## Mo2 O8 Pb1 Sr1 (I-4, #82)
PBEsol results
birefringence (extraordinary less ordinary index): -0.048

## rock-salt MgS
PBEsol results
birefringence (extraordinary less ordinary index): 0.000

## Br3 I1 Na4 (Pm-3m, #221)
LDA results
birefringence (extraordinary less ordinary index): 0.000

## anatase-type ZrO2 (I41/amd)
PBEsol results
birefringence (extraordinary less ordinary index): -0.048
experimental value: ZrO2 (baddeleyite, P21/c): size of the birefringence = 0.07 (single crystal, at 589 nm)

## Al4 As3 Sb1 (P-43m, #215)
LDA results
birefringence (extraordinary less ordinary index): 0.000

## Al4 As1 Sb3 (P-43m, #215)
LDA results
birefringence (extraordinary less ordinary index): 0.000

## K4HF3 (Pm-3m)
PBEsol results
birefringence (extraordinary less ordinary index): 0.000